First-principles data

Calculations on a Ga atom (bonded to 4 O; 3.00 Å from the defect) at an O vacancy (charge 0; the missing O was bonded to 3 Ga; nearest metals Ga at 1.2 Å, Ga at 1.7 Å, Ga at 3.0 Å, Zn at 3.1 Å and Ga at 3.5 Å) in non-crystalline In–Ga–Zn oxide with [In]:[Ga]:[Zn] = 1:4:1 with r2SCAN (remark: such values missed their lab check; a learned potential made the glass) yield a ⁷¹Ga quadrupole coupling constant (C_Q) of -19.3 MHz and an asymmetry parameter η of the electric field gradient tensor of 0.86.
Calculations on Ti at the symmetric Σ9 (114)[1-10] tilt GB in Ir (fcc) (taking the place of iridium atoms, 0.8 solute atoms per square nanometre) with r²SCAN + Landauer transport (remark: this method missed its lab check on pure metals' clean boundaries; a lower structure may exist; may not be converged) yield an added area-specific resistance vs. the undoped boundary of 0.033 fΩ m², an area-normalized resistance of 0.583 fΩ m², an electron reflection coefficient R (mean) of 54.4 % and a Landauer conductance per unit area of 0.9323 ×10¹⁵ S/m².
With RPBE on r²SCAN+rVV10 geometries, we obtain for a wurtzite Al0.67Sc0.33N(0001) capacitor with short-circuited Mo(110) electrodes (8 cation planes thick, ordered alloy with zigzag chains of the rarer cation, bcc Mo strained to fit the film, abrupt single-domain model, with 1/3 N removed and 1/3 O added for each outermost cation at its top interface, polarized away from the top interface) (remark: not checked against measurements; includes any change in the interface's reconstruction) an energy of replacing N at the stoichiometric interface, relative to N2 and O2 at 0 K, uncorrected of -2.64 eV per N replaced.
Calculations on the reaction Si-CH3 + H2S → Si-SH + CH4 of one molecule with one Si-CH3 bond in hydrogenated amorphous silicon carbide (SiC:H) with 42% H (modelled as Si40C44H60) (at one 1.89 Å bond picked as typical, with the attacked Si bonded to 4 C, and the leaving C to 3 H and 1 Si at angles of 111°, 111° and 112° to the bond, at the transition state) with r²SCAN+rVV10 (remark: the glass is a bond-switching model) yield a partial charge of the attacked silicon from Bader analysis of 2.62 e, a net Bader charge on the departing C of -0.32 e, a Bader charge on the S atom of the molecule of -0.50 e and a transferred-H Bader charge of 0.10 e.
Calculations on the reaction N-WF3(NH2)2* + NH3 → N-WF2(NH2)3* + HF (co-reactant's ligand exchange; following N-H* + WF6 → N-WF5* + HF and then N-WF5* + NH3 → N-WF4(NH2)* + HF and then N-WF4(NH2)* + NH3 → N-WF3(NH2)2* + HF; the grafted W is bonded to one N of the surface; one surface proton has also moved) on β-Si3N4(0001) terminated with 6.0 NH2 and 6.0 NH groups per nm² (A_cell = 1.50 nm²) with transition-state theory on r²SCAN+rVV10 (remark: this method missed its lab check on barriers; a higher saddle may lie on the way; the products lie above the transition state) yield a decadic logarithm of the rate of passage over the barrier (s⁻¹ per empty site) starting from gas at 1 Torr and 100 °C of -3.5, a decadic logarithm of the rate of passage over the barrier (s⁻¹ per empty site) starting from gas at 1 Torr and 200 °C of -2.1, a decadic logarithm of the rate of passage over the barrier (s⁻¹ per empty site) starting from gas at 1 Torr and 300 °C of -1.2 and a decadic logarithm of the rate of passage over the barrier (s⁻¹ per empty site) starting from gas at 1 Torr and 400 °C of -0.5.
Calculations on a Ga atom (bonded to 4 O at 1.81 to 1.89 Å) in non-crystalline In–Ga–Zn oxide with [In]:[Ga]:[Zn] = 1:2:1 (sample 7, generated by quenching, no defect introduced) with r2SCAN (remark: such values missed their lab check; a learned potential made the glass) yield a ⁷¹Ga quadrupole coupling constant (C_Q) of 19.5 MHz and an asymmetry parameter η of the electric field gradient tensor of 0.64.
Calculations on a Zn atom (bonded to 3 O; 3.63 Å from the defect) at interstitial H (charge +1; as a hydroxyl; nearest metals Ga at 2.4 Å, In at 2.5 Å, Zn at 2.6 Å, Zn at 2.7 Å and In at 3.2 Å) in non-crystalline In–Ga–Zn oxide with [In]:[Ga]:[Zn] = 2:1:3 with r2SCAN (remark: not checked against measurements; a learned potential made the glass; includes a lasting rearrangement of the glass; without the cell's charged background, about 0.2 eV higher per unit of positive charge; with the core hole its sign may differ) yield an initial-state Zn 1s core-level binding energy shift relative to the Zn average in the defect-free film of 1.00 eV and a defect-induced initial-state shift in the Zn 1s binding energy of the same atom of 0.01 eV.
With r²SCAN on HSE06 geometries, we obtain for lanthanum replacing hafnium neighboring tungsten replacing hafnium in monoclinic hafnium(IV) oxide [P21/c, #14] (charge +2, spin 1/2, about C1 symmetry, nucleus: La with 7 O at 2.30 to 2.42 Å, part of the defect, 4.38 Å from the atom with the most spin) (remark: the isotropic part lacks core polarization) a ¹³⁹La isotropic hyperfine coupling constant of 127 MHz and a lanthanum-139 axial hyperfine parameter b (with A∥ = a + 2b) of 39.6 MHz.
With PBEsol ΔSCF on r²SCAN geometries, we obtain for yttrium replacing hafnium neighboring yttrium replacing zirconium in hafnium zirconate [Pc, #7] (polar orthorhombic phase, Hf and Zr in alternate (001) planes, charge 0, atom: Y with 7 O at 2.17 to 2.38 Å, part of the defect) (remark: such values missed their lab check, which had only other elements) a ΔE_B(Y 3d) relative to Y_Hf (q = -1) of 0.17 eV.
Calculations on the CsCl-type NiAl Σ3 (112)[1-10] symmetric tilt boundary with Ta replacing Ni (areal solute density 1.24 atoms/nm²) with PBEsol (remark: not checked against measurements) yield a ΔE_seg, most stable site, referenced to the like site in bulk NiAl (negative for binding) of -0.79 eV.
Calculations on CH3OH* → CH3* + OH* on the Ru(0001) surface with 1.3 (Cp) nm⁻² preadsorbed (slab cell with a surface area of 1.59 nm²) with optB88-vdW//rev-vdW-DF2 (remark: not checked against measurements) yield a reaction energy with each species adsorbed separately of -0.83 eV.
Calculations on the dissociation of adsorbed SiH3Cl into adsorbed SiH2Cl and adsorbed H on the Si-terminated (011) surface of IrSi (b < a < c setting) precovered with 8.9 Cl per nm² (slab cell with a surface area of 1.57 nm²) with rev-vdW-DF2 (remark: this method missed its lab check on clean surfaces' barriers; the saddle has no imaginary mode on a rigid slab; DFT didn't follow the whole path) yield a forward barrier E_a,fwd, referenced to the adsorbed reactant of 0.49 eV and a transition-state energy relative to that on the clean surface, both referenced to the gas phase of 0.63 eV.